atomic H adsorbed on bare Mo(110), coverage 0.89 per nm² by vdW-DF2 -> minimum H-Mo distance between adsorbate H and surface Mo 1.95 Å